Computed values

1. low-density a-InGaZnO<sub>4</sub> model with ρ = 5.53 g·cm⁻³, O atom (bonded to 2 Ga and 1 Zn at 1.86 to 1.92 Å), quenched sample no. 3, free of defects: LAK on r2SCAN geometries (remark: such values missed their lab check; a learned potential made the glass) nuclear quadrupole coupling constant C_Q of ¹⁷O 4.42 MHz
2. dissociative attachment process e + Mo(O)HCl → Cl⁻ + Mo(O)H in the gas phase: CCSD(T)//ωB97X-D3(BJ) (remark: not checked against measurements; some of this molecule's thresholds have a large triples correction) thermochemical threshold at 0 K 1.16 eV
3. reaction Ru(hfac)(CO)* → Ru(hfac)* + CO* on Ru(0001), hfac: hexafluoroacetylacetonate: r2SCAN+rVV10//rev-vdW-DF2 (remark: this method puts whole depositions too far uphill) ΔE<sub>r</sub> (each adsorbed species calculated separately) -0.06 eV
4. MoO<sub>2</sub>Br<sub>2</sub>* → MoO<sub>2</sub>Br* + Br* on Mo(110) precovered with 10.7 NH/nm², 1.12 nm² of surface per periodic cell: optB88-vdW//rev-vdW-DF2 (remark: the same calculation in rev-vdW-DF2 missed its lab check on clean surfaces' barriers; the layer rearranges into a higher form than its reference, and a lower one may exist; the barrier may be far too high, as the path may not begin at the reactant's lowest pose; the saddle has no imaginary mode on a rigid slab) barrier height from the adsorbed reactant to the transition state 0.97 eV
5. clean (0001) facet of α-phase Al<sub>2</sub>O<sub>3</sub>, ordered monolayer of the thiol C2H6S (R-SH → RS* + H*, R = ethyl, H* on a surface anion), 1-molecule cell, 5.11 molecules/nm²: r2SCAN+rVV10 on rev-vdW-DF2 geometries (remark: this kind of calculation missed its lab check; such changes were mostly too negative) work function shift relative to the uncoated surface, from the vacuum potential step in the absence of band bending 0.64 eV
6. OH-terminated amorphous HfO<sub>2</sub> (6.7 OH nm⁻²), (cyclopentadienyl)tris(dimethylamido)hafnium adsorbed on a full inhibitor layer of 3-hexyne (bound by hexyne + H* → C6H11*; 2.5 per nm²), less one molecule per cell,, cell footprint 1.19 nm²: ωB97M-V//r2SCAN+rVV10 (remark: not checked against measurements; one patch of a glass that a learned potential made) molecular adsorption energy, E(surface + molecule) − E(surface) − E(molecule) -1.23 eV
7. cod/Ir(111), 1.03 nm² cell, cod: 1,5-cyclooctadiene: r2SCAN+rVV10//rev-vdW-DF2 (remark: not checked against measurements; at best metastable in rev-vdW-DF2; a forced packing, past saturation) ΔE<sub>ads</sub> per adsorbate (mean, 4.8 nm^-2, negative = exothermic) 0.40 eV
8. OH-terminated amorphous SiO<sub>2</sub> (4.1 OH nm⁻²), MoO2Cl2 adsorbed on a full inhibitor layer of benzotriazole (bound by benzotriazole + OH* → C6H4N3* + H2O; 2.1 per nm²), less one molecule per cell,, 1.45 nm² slab cell, gas phase at 10 Pa: transition-state theory on r2SCAN+rVV10 (remark: not checked against measurements; a better pose may have been missed; one patch of a glass that a learned potential made; the reference layer relaxed to a lower form; the slab has a lower form; with estimated vibrations) lg θ<sub>eq</sub> for molecular adsorption at 400 °C, with no reactions considered -7.0
9. C substituting for O in a stack of amorphous HfO<sub>2</sub> sandwiched between TaN(001) electrodes, with 4.8 nm⁻² of excess O, d = 2.0 Å from the electrode's outermost plane, interface 1, 2 Hf + 1 Ta coordination, 8.0×10¹³ cm^-2: DFT (r2SCAN) (remark: one site in one model) number of electrons transferred from the defect to the electrode (Bader) -0.56, shortest bond length of the C atom, to Ta 1.96 Å, Bader effective charge of the C atom (negative = electrons gained) -1.72 e
10. CCHCHCCO on Rh(211): rev-vdW-DF2 shortest C–Rh bond length between adsorbate and surface 1.99 Å, maximum C-C bond length within the adsorbate 1.48 Å, C–H bond distance in the adsorbate 1.10 Å, C–O bond distance in the adsorbate 1.22 Å
11. silicon (Si) (Fd-3m), B_Si at the (111) extrinsic stacking fault, charge state 0, with its electron or hole retained, as under heavy doping: r2SCAN (VASP) (remark: not checked against measurements) ΔE<sub>seg</sub> (site adjacent to the fault plane, nearest position, negative = segregation favored) -0.039 eV
12. scandium trialuminide (Al<sub>3</sub>Sc) (Pm-3m), native Sc interstitial: DFT (r2SCAN) (remark: this method missed its lab check on diffusion in compounds; its lowest form is Sc on Al's site plus Al interstitial) E<sub>mig</sub> 0.72 eV, Q (formation plus migration), stoichiometric crystal at 300 °C 5.06 eV, transition-state energy referenced to the unreconstructed defect 0.58 eV
13. cubic gallium(III) arsenide, vacancy-mediated B diffusion on the Ga sublattice, path: the lowest for long-range travel, charge -3: hybrid DFT (HSE06) E<sub>mig</sub> 3.07 eV
14. cobalt aluminide (CoAl) (Pm-3m), suspended (110)-oriented film, 0.8 nm in thickness,, 4 atomic planes, ordered array of 8.9 Cl adatoms per nm² on the upper surface: DFT (PBEsol) (remark: this method missed its lab check on elements' work functions) (Φ<sub>top</sub> + Φ<sub>bottom</sub>)/2 4.95 eV
15. Mo native oxide, modeled as a-MoO<sub>3</sub> with 4.1 OH/nm², tetrakis(dimethylamido)hafnium adsorbed on a full inhibitor layer of (dimethylamino)trimethylsilane (bound by SiMe3(NMe2) + H* → SiC3H9* + C2H7N; 2.7 per nm²), less one molecule per cell,, cell footprint 1.46 nm²: HSE06-D3(BJ)//r2SCAN+rVV10 (remark: not checked against measurements; one patch of a glass that a learned potential made) molecular adsorption energy, E(surface + molecule) − E(surface) − E(molecule) -1.25 eV
16. β-silicon nitride, defect pair of a B-on-Si substitution and a P-on-Si substitution, charge -1, spin 1/2, about C1 symmetry, nucleus: N with 1 P at 1.71 Å and 2 Si at 1.74 to 1.75 Å, 1.71 Å from the atom with the most spin: hybrid DFT (HSE06) (remark: this charge is never the stable one) net p-electron spin within the atom's projector augmented-wave sphere 0.023 electrons